tetragonal LaTaO4 (lanthanum tantalate) [P-4m2, No. 115] was studied in DFT-PBEsol, where its ΔHf equals -3.02 eV/atom.